DFT results

Crystal	Symmetry	System	Method	Formation energy [eV/atom]
ZnS0.967O0.033	P63mc	random alloy	r²SCAN	-1.0
Ba2TmCu3O6	P4/mmm	-	r²SCAN	-2.2